With r2SCAN with HSE06 band edges, we obtain for an In_Ti center in tetragonal BaO₃Ti (P4mm) (remark: the perfect host is probably unstable at 0 K; this method missed its lab check) a maximum stable charge state, q_max of 1 e and a lower limit of the stable charge states of -1 e.
Calculations on Si on Te's site in rhombohedral Bi2Te3 (R-3m) (on the 6c site with 3 Bi + 2 Te neighbours at a mean 3.36 Å) with r2SCAN+rVV10 with HSE06 band edges (remark: a further charge may be stable; a charge may not be stable; this method missed its lab check) yield a maximum stable charge state, q_max of 4 e.
Calculations on Pb on Al's site in GaAl7N8 (Cm) (an ordered alloy, on the 2a site with 4 N neighbours at a mean 1.90 Å) with DD-RSH-CAM (remark: this method missed its lab check) yield a maximum stable charge state, q_max of 1 e and a lower limit of the stable charge states of -1 e.
Calculations on a Be_Al center in ordered Ga₀.₈₇₅Al₀.₁₂₅As (F4̄3m) (chemically ordered alloy) with DD-RSH-CAM (remark: this method missed its lab check) yield a maximum stable charge state, q_max of 0.00 e and a lower limit of the stable charge states of -1 e.
Calculations on interstitial Au in BN (F-43m) with r2SCAN with HSE06 band edges (remark: a lower state may be missing; a charge may not be stable; a further charge may be stable; the guest may have taken a host atom's site) yield a maximum stable charge state, q_max of 3 e.
Calculations on a Moᵢ center in rutile O₂Ti (P4₂/mnm) with DD-RSH-CAM (remark: a lower state may be missing; a further charge may be stable; this method missed its lab check) yield a maximum stable charge state, q_max of 6 e and a lower limit of the stable charge states of 0.00 e.
With DD-RSH-CAM, we obtain for interstitial Mo in Bi3SbTe6 (R-3m) (an ordered alloy) (remark: a lower state may be missing; a further charge may be stable; this method missed its lab check) a maximum stable charge state, q_max of 3 e and a lower limit of the stable charge states of 0.00 e.
With r2SCAN+rVV10 with HSE06 band edges, we obtain for a La_Cd center in ordered Mg₀.₇₅Cd₀.₂₅Te (P4̄3m) (chemically ordered alloy) (remark: a further charge may be stable; this method missed its lab check) a maximum stable charge state, q_max of 1 e and a lower limit of the stable charge states of 0.00 e.
Calculations on an Ag_As center in As₂Se₃ (C2/m) (at the 4i position with 6 Se nearest neighbours at 2.68 Å on average) with DD-RSH-CAM (remark: a further charge may be stable; this method missed its lab check) yield a maximum stable charge state, q_max of 0.00 e.
Calculations on an Au_Zn center in ordered Mg₀.₂₅Zn₀.₇₅Se (P4̄3m) (chemically ordered alloy) with DD-RSH-CAM (remark: a lower state may be missing; a further charge may be stable; this method missed its lab check) yield a maximum stable charge state, q_max of 1 e and a lower limit of the stable charge states of -1 e.
With DD-RSH-CAM, we obtain for a Bi_Mg center in ordered Mg₀.₁₂₅Zn₀.₈₇₅Se (F4̄3m) (chemically ordered alloy) (remark: a further charge may be stable) a maximum stable charge state, q_max of 1 e and a lower limit of the stable charge states of 0.00 e.
Calculations on interstitial K in Ta3N5 (Cmcm) with DD-RSH-CAM (remark: a lower state may be missing; this method missed its lab check) yield a maximum stable charge state, q_max of 1 e and a lower limit of the stable charge states of 0.00 e.